DFT results

At the GGA-PBEsol level, the (110) surface of chalcopyrite NaPN2 (I-42d) (7.0 Å film) shows a CBM depth below vacuum of 2.31 eV.